{"formula": "wurtzite aluminium nitride", "sg": "P63mc", "case": "Be–Li complex (Be_Al–Li_Al), charge -1, spin 1, about C1 symmetry, nucleus: Al with 4 N at 1.85 to 1.92 Å, 3.09 Å from the atom with the most spin", "xc": "DD-PBE0 on HSE06 geometries", "remark": "the isotropic part lacks core polarization", "isotropic hyperfine parameter a for ²⁷Al [MHz]": -13.1, "axial part b of the aluminum-27 hyperfine interaction (A∥ = A_iso + 2b) [MHz]": 0.51}